Computed values

PET-MAD-S 1.6 (machine-learned potential) predicts that the Ge_{In} defect (site 3 of 3) in InHgPt [P3m1] (1 out of 12) has a substitution energy of 0.54 eV. PBE gives As substituting for P (next to 4 In) in AlIn2Ga2P5 [I-4m2] (1 in 25) a substitution energy of 0.15 eV.